## acetic acid adsorbed on fluorinated monoclinic HfO2(001), with 7.6 bridging F per nm², coverage 0.95 per nm², intact
r2SCAN+rVV10 results
remark: one of several forms of this termination; the surface is metastable, as it has a lower form
net Bader charge of the adsorbate: 0.03 e
vacuum energy level shift on adsorption: -0.83 eV

## NH2 adsorbed on Ru(0001) precovered with 1.3 dmpd per nm², 1.59 nm² cell, dmpd: 2,4-dimethylpentadienyl
rev-vdW-DF2 results
net Bader charge of the adsorbate: -0.36 e
work function change upon adsorption, ΔΦ: -0.18 eV
ω_max of the adsorbate (harmonic): 3405 cm⁻¹

## Ni(Me-amd) adsorbed on Al/Ni-terminated NiAl(110) precovered with 4.9 CN per nm², 1.64 nm² cell, Me-amd: N,N'-dimethylacetamidinate
rev-vdW-DF2 results
net Bader charge of the adsorbate: -0.60 e
work function change upon adsorption, ΔΦ: -1.05 eV
ω_max of the adsorbate (harmonic): 3073 cm⁻¹

## CH3CCHCCH on Si-terminated NiSi2(111)
rev-vdW-DF2 results
net Bader charge of the adsorbate: -2.06 e
work-function difference between the surface with and without the adsorbate, one adsorbate per 1.15 nm²: -0.48 eV
ω_max of the adsorbate (harmonic): 3006 cm⁻¹

## SF6/α-cristobalite SiO2(101), surface groups: 2.4 OSiMe3 nm⁻² + 2.4 OH nm⁻², coverage 0.61 per nm², intact
r2SCAN+rVV10 results
remark: one of several forms of this termination
net Bader charge of the adsorbate: -0.03 e
vacuum energy level shift on adsorption: 0.00 eV

## O2 on RuAl(100) with Al termination and an O precoverage of 16.7 per nm², 1.07 nm² cell
rev-vdW-DF2 results
remark: the surface itself rearranges; the layer rearranges into a lower form than its reference; it may split as it lands; the layer has a lower arrangement that the search missed
net Bader charge of the adsorbate: -1.73 e
work function change upon adsorption, ΔΦ: 0.18 eV
ω_max of the adsorbate (harmonic): 733 cm⁻¹

## Cu(cyclo[CCHCHCHCH])(P(CH3)3) adsorbed on Cu(111)
rev-vdW-DF2 results
net Bader charge of the adsorbate: -0.17 e
work-function difference between the surface with and without the adsorbate, one adsorbate per 1.41 nm²: -1.28 eV
ω_max of the adsorbate (harmonic): 3120 cm⁻¹

## Mo(NH2)/β-Mo2N(001) (mixed Mo/N termination)
rev-vdW-DF2 results
net Bader charge of the adsorbate: -0.09 e
work-function difference between the surface with and without the adsorbate, one adsorbate per 1.08 nm²: -0.38 eV
ω_max of the adsorbate (harmonic): 3421 cm⁻¹

## CO on clean monoclinic ZrO2(-111), coverage 0.75 per nm², intact
r2SCAN+rVV10 results
net Bader charge of the adsorbate: 0.00 e
vacuum energy level shift on adsorption: -0.16 eV

## ring-C6 adsorbed on Si-terminated tetragonal WSi2(112), ring-C6: a ring of bare carbon atoms
rev-vdW-DF2 results
remark: the surface itself rearranges; a pose that displaces a surface atom is lower
net Bader charge of the adsorbate: -3.43 e
work-function difference between the surface with and without the adsorbate, one adsorbate per 1.24 nm²: 0.16 eV
ω_max of the adsorbate (harmonic): 1319 cm⁻¹

## adsorbed CH3CHC(O)CHCHCHCH on Ni(111)
rev-vdW-DF2 results
remark: close to its periodic image, so may depend on the cell's size
net Bader charge of the adsorbate: -0.99 e
work-function difference between the surface with and without the adsorbate, one adsorbate per 0.85 nm²: -0.94 eV
ω_max of the adsorbate (harmonic): 3020 cm⁻¹

## atomic O adsorbed on bare WC(0001), ending in W, coverage 1.14 per nm²
r2SCAN+rVV10 results
net Bader charge of the adsorbate: -1.15 e
adsorption-induced work function change: 0.04 eV
adsorbate spin magnetic moment from Hirshfeld partitioning (absolute value): 0.00 μB

## SiN adsorbed on Ni-terminated δ-Ni2Si(100) (axes b < a < c)
rev-vdW-DF2 results
net Bader charge of the adsorbate: -0.84 e
work-function difference between the surface with and without the adsorbate, one adsorbate per 1.05 nm²: 0.00 eV
ω_max of the adsorbate (harmonic): 916 cm⁻¹

## nitrogen adatom on a clean titanium (0001) surface, coverage 0.84 per nm²
r2SCAN+rVV10 results
remark: the slab's magnetism is unchecked; the slab's magnetism is probably much exaggerated; some Bader basins are ill defined
net Bader charge of the adsorbate: -1.56 e

## CH3CH(CH3)NC(CH3)N adsorbed on Al/Co-terminated CoAl(110)
rev-vdW-DF2 results
net Bader charge of the adsorbate: -1.32 e
work-function difference between the surface with and without the adsorbate, one adsorbate per 0.91 nm²: -1.17 eV
ω_max of the adsorbate (harmonic): 3041 cm⁻¹

## EtNH2 adsorbed on a free monolayer of MoS2, coverage 0.72 per nm², intact
r2SCAN+rVV10 results
net Bader charge of the adsorbate: 0.04 e
vacuum energy level shift on adsorption: -0.42 eV

## Ir(hfac) adsorbed on Ir(211), hfac: hexafluoroacetylacetonate
rev-vdW-DF2 results
net Bader charge of the adsorbate: -0.66 e
work-function difference between the surface with and without the adsorbate, one adsorbate per 1.82 nm²: 0.21 eV
ω_max of the adsorbate (harmonic): 3052 cm⁻¹

## adsorbed Ti(NH2)I4 on N/Ti-terminated TiN(100)
rev-vdW-DF2 results
net Bader charge of the adsorbate: -0.95 e
work-function difference between the surface with and without the adsorbate, one adsorbate per 1.07 nm²: 2.16 eV
ω_max of the adsorbate (harmonic): 3418 cm⁻¹

## HCOOH adsorbed on bare amorphous InGaZnO4, coverage 0.86 per nm², intact
r2SCAN+rVV10 results
remark: one small patch, and a learned potential made the glass; at best metastable, as a reacted form is lower in r2SCAN+rVV10
net Bader charge of the adsorbate: 0.02 e
vacuum energy level shift on adsorption: -0.49 eV

## benzaldehyde adsorbed on W(110), with half a layer of O in threefold hollows (2×1), coverage 0.88 per nm², intact
r2SCAN+rVV10 results
net Bader charge of the adsorbate: -0.84 e
adsorption-induced work function change: -0.18 eV

## HCN adsorbed on the hydroxylated α-Al2O3 (0001) surface (15.3 bridging OH nm⁻²), coverage 0.73 per nm², intact
r2SCAN+rVV10 results
net Bader charge of the adsorbate: -0.04 e
vacuum energy level shift on adsorption: 0.78 eV

## B adatom on Mo(321) precovered with 23.4 B atoms per nm², 1.11 nm² cell
rev-vdW-DF2 results
remark: the layer has a lower arrangement that the search missed
net Bader charge of the adsorbate: -0.23 e
work function change upon adsorption, ΔΦ: -0.02 eV
ω_max of the adsorbate (harmonic): 783 cm⁻¹

## Hf(MeCp)2Me(OMe) adsorbed on hydroxylated anatase TiO2(001), with 4.7 terminal OH per nm², coverage 0.39 per nm², intact
r2SCAN+rVV10 results
remark: the real surface's reconstruction is left out
net Bader charge of the adsorbate: 0.10 e
vacuum energy level shift on adsorption: -0.34 eV

## adsorbed Cl atom on O-precovered Rh(111), O precoverage 9.9 × 10¹⁴ cm⁻², 1.01 nm² cell
rev-vdW-DF2 results
remark: the layer rearranges into a higher form than its reference, and a lower one may exist; the search may have missed a lower arrangement of the layer
net Bader charge of the adsorbate: -0.31 e
work function change upon adsorption, ΔΦ: 0.18 eV
ω_max of the adsorbate (harmonic): 299 cm⁻¹